Simulation summary

Calculations on a sulfur interstitial in monoclinic Cu2SiS3 in Cc with r2SCAN with HSE06 band edges (remark: further charges may be stable) yield a zero-phonon line (ZPL) for hole capture at q = -2 of 1.77 eV, a lattice relaxation energy for hole capture by the -2 charge state of 0.26 eV, a mean phonon energy ħω for hole capture at q = -2 of 33 meV, a lower limit on the Huang–Rhys factor for hole capture by a center of charge -2 of 7.8, a ΔE_b (classical, nonradiative hole capture, q = -2) of 2.24 eV and an E_em (radiative h⁺ capture, initial charge -2) of 1.52 eV.